First-principles data

Within r2SCAN molecular dynamics, one impact of a neutral 15 eV Ar atom on clean (0001)-oriented ruthenium surface (perpendicular incidence, nominal impact point 0.1 Å from the midpoint of the top layer's widest interatomic gap, incidence axis 1.46 and 1.58 Å from Ru atoms in that layer, T_s = 0 K, depth zero at the host's topmost atom and increasing into the bulk) (remark: one trajectory, not a mean) is found to have a projectile d_NN (t = 56.7 fs) of 2.05 Å, a projectile d_NN (t = 76 fs) of 2.73 Å, a projectile d_NN (t = 91.2 fs) of 3.26 Å, a projectile d_NN (t = 105.4 fs) of 3.70 Å, a projectile d_NN (t = 119.4 fs) of 4.13 Å and a projectile d_NN (t = 133.4 fs) of 4.60 Å.
Within PW6B95-D3(BJ)//ωB97X-D3(BJ), the reactant complex of the gas-phase reaction Mo(cyclo[CH2CHCHCHCHCHCH])(CO)2 + C6H5OH → MoH(cyclo[CH2CHCHCHCHCHCH])(OC6H5)(CO)2 (singlet; second reactant: a molecular model of a phenolic hydroxyl; surface modeled: an oxidised carbon mask, or a resist) (remark: not checked against measurements) is found to have a 298 K enthalpy referenced to the isolated reactants of -80.0 kJ/mol.
W on Co's site in hcp Co [P63/mmc] was studied in DFT-PBEsol (remark: the same calculation in RPBE missed its lab check), where its lowest eigenvalue of the elastic dipole tensor (positive for lattice expansion) equals 4.2 eV, its intermediate eigenvalue of the elastic dipole tensor (positive for lattice expansion) equals 5.7 eV and its largest principal value of the elastic dipole tensor (positive for lattice expansion) equals 5.7 eV.
Within ωB97M-V//r2SCAN+rVV10, Cl adatom on Br-terminated Si(100)-(2×1) (one Br per dimer atom) (coverage of 0.85 nm⁻²) (remark: not checked against measurements) is found to have an E_ads (negative for stable adsorption) of -1.22 eV and an adsorption energy relative to ½ Cl2 of 0.03 eV.
Within rev-vdW-DF2//r2SCAN+rVV10, the reaction N-H* + HfCp2Me2 → N-Hf(C5H5)Me2* + CpH (HfCp2Me2 = bis(cyclopentadienyl)dimethylhafnium) on AlN(0001), with NH2 on three in four of the top Al atoms and NH3 on the rest (1.00 nm² cell) (remark: not checked against measurements; other bonds change too; the polar slab has an unscreened field) is found to have a ΔE_rxn (separated reactants → adsorbed products) of -0.01 eV, a reaction energy between isolated reactants and isolated products of 0.39 eV and an E_des of the gaseous product of 0.40 eV.
Within HSE06 on r2SCAN+rVV10 geometries, a freestanding ZrO2 membrane with (100) faces and 6 cation layers, derived from the antipolar orthorhombic Pbca polymorph (planes indexed in a 10.1 Å × 5.3 Å × 5.1 Å cell, peroxide-type O adatom coverage of 1 per 27 Å² cell on each face) (remark: this method missed its lab check; the k-mesh can miss a band edge) is found to have an ionization energy from the bulk VBM averaged over both surfaces of 8.57 eV.
Cu on Ti's site in anatase TiO2 [I41/amd] (charge +2, spin 5/2, about Cs symmetry, nucleus: O with 1 Cu at 2.01 Å and 2 Ti at 2.08 to 2.16 Å, 2.01 Å from the atom with the most spin, mean of 2 alike) was studied in hybrid DFT (HSE06) (remark: a lower, rearranged state exists), where its p-orbital spin population in the atom's PAW sphere equals 0.839 electrons.
Within rev-vdW-DF2, CCHO_ads on iridium (111) (remark: this method missed its lab check) is found to have a ΔE_f (vs. CH4(g), H2O(g), H2(g)) of 2.62 eV.